Computed values

We ran HISS on N replacing O near the interface between an Al$_{2}$O$_{3}$ overlayer and Al$_{0.25}$Ga$_{0.75}$N(0001) (4.7 Å into amorphous Al$_{2}$O$_{3}$ from interface 1 (Ga face, (0001), of Al$_{0.25}$Ga$_{0.75}$N), site bonded to 3 Al) (remark: one site in one model; includes a wider rearrangement of the stack; the same calculation in HSE06 missed its lab check) and found that its +2/0 trap level above the Al$_{0.25}$Ga$_{0.75}$N valence band edge is 1.44 eV.
We ran HISS on an Al vacancy near the interface of SiO$_{2}$ on the polar faces of Al$_{0.25}$Ga$_{0.75}$N (interface 1, metal-polar (0001) surface of Al$_{0.25}$Ga$_{0.75}$N adjoining SiO$_{2}$: site 3.1 Å within Al$_{0.25}$Ga$_{0.75}$N, bonded to 4 N) (remark: one site in one model; a metastable level in HSE06; a broken-symmetry spin state; the same calculation in HSE06 missed its lab check) and found that its +1/0 trap level above the Al$_{0.25}$Ga$_{0.75}$N valence band edge is 1.28 eV.
When Ga on Si's site near the interface of Si3N4 on the polar faces of Al0.25Ga0.75N (1.7 Å into the amorphous Si3N4 from interface 1, the metal face, (0001), of Al0.25Ga0.75N against Si3N4, at a site bonded to 4 N) is calculated with HSE (remark: one site in one model; the glass itself may hold the carrier; involves a charge at which the stack's own anions bond to each other; this method missed its lab check), the +1/0 trap level above the Al$_{0.25}$Ga$_{0.75}$N valence band edge is 0.70 eV, the thermodynamic transition level (+1/0), energy below the conduction band edge of Al$_{0.25}$Ga$_{0.75}$N is 3.02 eV, the defect level (+1/0) above E$_{V}$ of a-Si$_{3}$N$_{4}$ is 0.03 eV and the (+1/0) charge transition level below the CBM of amorphous Si$_{3}$N$_{4}$ is 4.41 eV.